Computed values

Formula, Case, Theory, Frozen-ion piezoelectric constant e33 [C m⁻²], Internal-strain term of e33 [C m⁻²], Clamped-ion C33 [GPa]
"Y/Mo co-substituted Pca2₁ HfO₂ (Y on 6.25% of cation sites, Mo on 3.12% of cation sites)", "stress-free, one quasi-random Hf29Y2MoO64 cell, single domain, axis 1 the long one and 3 along the polarization as counted from fluorite", r²SCAN+rVV10, 0.62, -2.12, 447
polar o-ZrO₂ with 6.25% of the cations replaced by Eu and 1.56% of the O sites left vacant as compensation, "stress-free, one quasi-random Zr30Eu2O63 cell, single domain, axis 1 the long one and 3 along the polarization as counted from fluorite", r²SCAN+rVV10, 0.60, -1.80, 421
"tin-doped ZrO₂ in the polar Pca2_1 phase, Sn on 6.25% of cation sites", "(111) film at +2% biaxial strain, one quasi-random Zr30Sn2O64 cell, single domain, axis 1 the long one and 3 along the polarization as counted from fluorite", r²SCAN+rVV10, 0.60, -2.66, 412